First-principles data

crystal	space group	case	expt.	theory	result
Nd₂NiPbSb	Pmm2	-	-	GGA-PBE	density 8.11 g/cm³; energy above competing phases 39 meV/atom; states at Fermi level 0.67 per eV per atom
NaLa₁₆Cu₁₅O₁₆S₁₆	I-42m	-	-	HSE	density 6.00 g/cm³
thorium disulfide (ThS₂)	P6₃mc	-	ThS2 (Pnma): density = 7.3 g/cm³ (pycnometry)	r2SCAN+D4	density 5.64 g/cm³; energy above competing phases 173 meV/atom
CaMg₂PdSi	I4/mmm	-	-	r²SCAN	density 3.65 g/cm³; energy above competing phases 70 meV/atom; cohesive energy 3.38 eV/atom; states at Fermi level 0.35 per eV per atom
CsSrNi4As4	P4/mmm	-	-	GGA-PBE	density 5.95 g/cm³; energy above competing phases 11 meV/atom; cohesive energy 3.84 eV/atom; states at Fermi level 0.78 per eV per atom
DyPtAs	P6₃/mmc	-	-	r²SCAN	density 11.96 g/cm³; energy above competing phases -19 meV/atom; states at Fermi level 0.22 per eV per atom
CsRbH2	Fm-3m	-	-	r2SCAN+rVV10	density 3.73 g/cm³; energy above competing phases 22 meV/atom; cohesive energy 1.83 eV/atom
CoTeI	Pmmn	-	-	r2SCAN+rVV10	density 6.61 g/cm³; energy above competing phases 73 meV/atom; cohesive energy 3.13 eV/atom; states at Fermi level 0.28 per eV per atom
ZrIr3B4	P63/m	-	-	GGA-PBEsol	density 13.65 g/cm³; states at Fermi level 0.35 per eV per atom
CaMg₂Al₆O₁₂	P-6	-	-	r²SCAN	density 3.96 g/cm³; energy above competing phases 64 meV/atom; cohesive energy 6.13 eV/atom
BaPd₅	P6/mmm	-	density = 9.66 g/cm³ (CaCu5 type, X-ray density, X-ray powder diffraction)	r²SCAN	density 9.58 g/cm³; energy above competing phases -15 meV/atom; cohesive energy 4.12 eV/atom; states at Fermi level 0.91 per eV per atom
thallium tin triiodide (TlSnI₃)	Cmcm	-	-	r2SCAN+rVV10	density 5.93 g/cm³; energy above competing phases -5 meV/atom; cohesive energy 2.65 eV/atom
NaGaH₂	P3₁21	-	-	r²SCAN	density 2.80 g/cm³; energy above competing phases 35 meV/atom; cohesive energy 2.33 eV/atom
Ho₂NiPdSb₂	P-4m2	without spin polarization	-	r²SCAN	density 9.47 g/cm³; states at Fermi level 0.205 per eV per atom
RbKCuP	P2₁/m	-	-	r2SCAN+rVV10	density 3.39 g/cm³; energy above competing phases 0 meV/atom; cohesive energy 2.77 eV/atom
Pr2FeCoSi6	Cm	-	-	r²SCAN	density 5.69 g/cm³; energy above competing phases 41 meV/atom; states at Fermi level 0.32 per eV per atom
zinc thioaluminate (ZnAl₂S₄)	P2₁/m	-	ZnAl2S4 (wurtzite, P63mc): density = 2.63 g/cm³ (prepared at 1100 C, pycnometry)	r2SCAN+rVV10	density 2.99 g/cm³; cohesive energy 4.25 eV/atom
Mg₂HfNi₂	I4mm	-	-	r²SCAN	density 6.93 g/cm³; cohesive energy 4.06 eV/atom; states at Fermi level 0.554 per eV per atom
LaZrSn	P4/nmm	-	-	GGA-PBE	density 6.62 g/cm³; energy above competing phases 15 meV/atom; cohesive energy 5.09 eV/atom; states at Fermi level 1.34 per eV per atom
Rh₃Ga₃Ge₄	I-42m	-	-	r²SCAN	density 8.22 g/cm³; energy above competing phases 48 meV/atom; cohesive energy 4.44 eV/atom; states at Fermi level 0.21 per eV per atom
CaPt	Pm-3m	-	-	r2SCAN+rVV10	density 9.56 g/cm³; cohesive energy 5.05 eV/atom; states at Fermi level 0.243 per eV per atom
K2Si4O9	C2	-	K2Si4O9 (phase not stated): density = 2.335 g/cm³	r2SCAN+rVV10	density 2.36 g/cm³; energy above competing phases 47 meV/atom; cohesive energy 5.98 eV/atom
tetragonal scheelite BVO	-	-	BiVO4 (pucherite, Pbcn): density = 6.57 g/cm³ (calculated from X-ray cell)	r2SCAN+rVV10	density 7.13 g/cm³; energy above competing phases -74 meV/atom; cohesive energy 5.32 eV/atom
K3FeO4	Fmm2	-	-	r2SCAN+U	density 2.87 g/cm³; energy above competing phases 35 meV/atom